DFT results

crystal  space group  theory  formation energy from the elements [eV per atom]
GeSi5  No. 119  GGA-PBEsol  0.01